First-principles data

According to SevenNet-0 (machine-learned potential), CaAgGaSb2 [P3m1] (-0.5% biaxial strain in the (10-10) plane) has an energy relative to the unstrained structure of 0.161 meV/atom and an average in-plane normal stress (+ tensile, − compressive) of -0.202 GPa.
According to MACE-MPA-0 (machine-learned potential), HfTi2VO8 [Pmmm, #47] (-2% uniaxial deformation along [001]) has an energy relative to the unstrained structure of 5.186 meV/atom and a uniaxial tensile stress (negative in compression) of -7.551 GPa.
At the GFN1-xTB (tight binding) level, WTi3C4 [R-3m, #166] (+2% isotropic strain within the (0001) plane) shows an energy relative to the unstrained structure of 11.53 meV/atom and an average in-plane normal stress (+ tensile, − compressive) of 9.346 GPa.
At the PET-MAD-S 1.6 (machine-learned potential) level, TaNbC [P3m1, #156] (biaxially strained by +1.5% in the (0001) plane, cell otherwise fixed) shows an energy relative to the unstrained structure of 10.22 meV/atom and an average in-plane normal stress (+ tensile, − compressive) of 7.562 GPa.